Computed values

Within DFT (r2SCAN), Sr₃CrN₃ (space group P6₃/m, hexagonal) is found to have a K0 of 53 GPa.